| crystal | system | theory | remark | result |
|---|---|---|---|---|
| hydroxylated monoclinic HfO2(-111), with 2.3 terminal OH and 2.3 bridging OH per nm² | Cl atom (in Cl4W; bonded to W, and to Hf of the surface; Cl-W 2.64 Å, Cl-surface Hf 2.59 Å) of the adsorbed product of the step O-H* + WCl5 → O-WCl4* + HCl, coverage 0.76 per nm² | HSE06 ΔSCF on r²SCAN+rVV10 geometries | not checked against measurements; the product may have lower forms | core-level Cl 2p3/2 binding-energy shift (relative to Cl bonded to H in gaseous HCl) -3.70 eV |
| reaction SiH3CH3* → CH3* + SiH3* on Ni-terminated δ-Ni2Si(100) (axes b < a < c) precovered with 13.4 Si per nm² | 1.05 nm² cell | rev-vdW-DF2 | this method missed its lab check on clean surfaces' barriers; the surface itself rearranges; it binds differently on the clean surface; the clean surface's value is doubtful | energy of the transition state less that on the clean surface, both relative to the gas 1.98 eV |
| amorphous In-Zn-O with In:Zn = 1:2 | In atom (bonded to 4 O at 2.05 to 2.10 Å), defect-free, quenched sample 5 | r2SCAN meta-GGA | such values missed their lab check, which had only other elements; a learned potential made the glass | quadrupole coupling C_Q of ¹¹⁵In -209 MHz; field-gradient asymmetry η 0.40 |
| clean α-quartz SiO<sub>2</sub>(0001) closed with siloxane bridges | one impact of a neutral 25 eV Ar atom, incident along the normal, on a line that passes 1.66 Å from O at the top and 1.59 Å from O 0.2 Å below the top, slab at 0 K, depths below the host's highest atom, negative above it | r²SCAN molecular dynamics | one trajectory, not a mean | kinetic energy of the slab (at 1.2 fs) 0.00 eV; kinetic energy of the slab (at 7.1 fs) 0.00 eV; kinetic energy of the slab (at 13.1 fs) 0.02 eV; kinetic energy of the slab (at 19.4 fs) 0.55 eV; kinetic energy of the slab (at 22.2 fs) 1.37 eV; kinetic energy of the slab (at 26.8 fs) 3.59 eV |
| amorphous 1:1:4 indium-gallium-zinc oxide | Zn atom (bonded to 4 O; 3.81 Å from the defect) at interstitial H (charge +1; as a hydroxyl; nearest metals Zn at 2.4 Å, Zn at 2.4 Å, Zn at 2.5 Å, Zn at 2.7 Å and In at 2.7 Å) | LAK on r²SCAN geometries | such values missed their lab check; a learned potential made the glass | quadrupole coupling C_Q of ⁶⁷Zn 19.8 MHz |
| the reaction Al(CH3)2Cl* → Al(CH3)2* + Cl* on Al/Co-terminated CoAl(110) precovered with 6.6 CH3 per nm² | 0.91 nm² cell | harmonic transition-state theory on RPBE//rev-vdW-DF2 | the layer rearranges into a higher form than its reference, and a lower one may exist; an adsorbed state may be short-lived; the barrier may be too high, as the path starts above the reactants' lowest state; the saddle has no imaginary mode on a rigid slab | log10 of the backward rate constant in s⁻¹ (300 °C, per site at unit coverages) 5.0 |
| amorphous 3:2:1 indium-gallium-zinc oxide | O atom (bonded to 2 In and 1 Ga; 2.56 Å from the defect) at an O vacancy holding two H (charge 0; as two H on metals; the missing O was bonded to 2 In and 1 Ga; nearest metals Ga at 2.0 Å, In at 2.0 Å, In at 2.2 Å, Ga at 3.2 Å and Ga at 3.4 Å) | r2SCAN meta-GGA | such values missed their lab check; a learned potential made the glass | quadrupole coupling C_Q of ¹⁷O 4.54 MHz; field-gradient asymmetry η 0.51 |
| Si-Br cleavage reaction between the HF<sub>2</sub>⁻ anion and halogen-etched silicon in aqueous media (cluster model: SiH<sub>2</sub>(SiH<sub>3</sub>)-Br) | 3 further explicit waters, etchant at 1 mol/L, associative path | DLPNO-CCSD(T)/CBS//B3LYP-D4 plus ωB97M-V/SMD solvation | this method missed its lab check; rough, as its top isn't a saddle | Gibbs energy barrier at 25 °C (largest rise from the reactants or any minimum reached first) 27.0 kJ/mol; log10 of the Eyring rate per bond in s⁻¹ (25 °C, 1 mol/L of etchant) 8.1 |